{"formula": "Be4SeS3", "sg": "P-43m", "xc": "HSE", "remark": "doubtful: it includes the strain energy of another functional's geometry", "mixing enthalpy with respect to F-43m BeSe and F-43m BeS [meV per atom]": 12.84}